monoclinic HfO<sub>2</sub>, nearest-neighbor Sc<sub>Hf</sub>–Si<sub>Hf</sub> pair, charge 0, spin 1/2, about C1 symmetry, nucleus: Hf with 7 O at 2.05 to 2.24 Å, 3.1 Å from the atom with the most spin / r2SCAN on HSE06 geometries (remark: a lower, rearranged state exists; the isotropic part lacks core polarization) / isotropic ¹⁷⁷Hf hyperfine coupling a: -9.35 MHz / axial ¹⁷⁷Hf hyperfine coupling b (A∥ = a + 2b): -0.45 MHz